- clean (001) surface of monoclinic HfO₂, ordered monolayer of the carboxylic acid C7H6O2 (R-COOH → RCOO* + H*, R = phenyl, H* on a surface anion): rev-vdW-DF2 (remark: not checked against measurements; a small difference, which magnifies errors; at one density or more, includes a rearrangement of the surface) grafting energy per additional molecule between grafting densities of 2.53 and 3.79 nm⁻² (negative = favourable) -2.3 eV
- half-monolayer (2×1) phase of O in triply coordinated sites on Mo(110), B atom (in BH2; bonded to 2 H, and to O of the surface) of reacted B2H6 (split into B2H5 (on Mo and O) and H (on Mo)), adsorbed at a surface density of 0.89 × 10¹⁴ per cm²: RPBE ΔSCF on r2SCAN+rVV10 geometries (remark: not checked against measurements; other products may be lower) EB(B 1s) + Φ(adsorbate-free surface) − EB(B 1s, B bonded to 4 H and B in B₂H₆ gas) -2.12 eV
- layered hexagonal GaN doped with 41.7 cat% Sc, held flat, pinned to the wurtzite polymorph's (0001) surface mesh, biaxial in-plane strain of +1%, cation disorder from a single Ga₂₈Sc₂₀N₄₈ SQS: r2SCAN meta-GGA (remark: not checked against measurements) a-axis length 3.371 Å, c-axis length 4.742 Å
- 180° DW on (101̄0) in wurtzite-type Al₀.₆₆₇Zn₀.₁₆₇Ti₀.₁₆₇N, zigzag-type IDB*, one random solid-solution snapshot, N = 216 sites: r2SCAN on r2SCAN+rVV10 geometries (remark: not checked against measurements) σDW 196 mJ/m², average domain wall migration barrier per unit area for a one-step advance of a flat wall 382 mJ/m²
- CsCl-type ruthenium monosilicide (Pm3̄m), geometry optimized at the r²SCAN level: r2SCAN meta-GGA specific Sharvin conductance, (001) plane 0.428 ×10¹⁵ S/m², specific Sharvin conductance, (110) plane 0.424 ×10¹⁵ S/m², specific Sharvin conductance, (111) plane 0.428 ×10¹⁵ S/m²
- adsorbate-free CoSi₂(111) cut to expose an intact Si-Co-Si sandwich layer, surface Si atom (bonded to 3 Co and 2 Si, and to N of the adsorbate; 0.1 Å above the adsorbate-free surface's top heavy atom; one of 2 alike) beside intact adsorbed SiH2(NEt2)2, adsorbed at a surface density of 0.91 × 10¹⁴ per cm²: r2SCAN+rVV10 (remark: partly dissociated, with a bond stretched by over 18%; at best metastable, as a reacted form is lower) Si-Co bond length (min) 2.28 Å, maximum bond distance r_max(Si–Co) 2.31 Å, minimum bond distance r_min(Si–Si) 2.57 Å, maximum Si–Si bond length 2.62 Å, d(Si–N_ads) 1.86 Å
- amorphous In-Zn-O with In:Zn = 1:1, O atom (bonded to 3 In and 1 Zn; 2.96 Å from the defect) at an O vacancy holding one H (charge -1; as H on metal; the missing O was bonded to 2 In and 1 Zn; nearest metals In at 1.9 Å, Zn at 2.1 Å, In at 2.2 Å, In at 3.2 Å and Zn at 3.6 Å): HSE06 on r2SCAN geometries (remark: such values missed their lab check; a learned potential made the glass; the structure isn't a minimum in HSE06; it may ionize in a larger cell; metals trap two of the electrons, and in HSE06 such forms are almost never as stable as charge +1) nuclear quadrupole coupling constant C_Q of ¹⁷O 1.85 MHz
- 2H-WSe₂ (P63/mmc) substitutionally doped with phosphorus to 5.0×10²⁰ cm⁻³ (1.56% of the selenium sites), layered bulk, neutral dopants in a periodic supercell, undoped r2SCAN+rVV10 lattice parameters, without SOC: LAK on r2SCAN+rVV10 geometries (remark: the same calculation in HSE06 missed its lab check; the sampled k-points may miss some valleys) hole optical effective mass 0.900 m₀, intraband plasma frequency 0.879 eV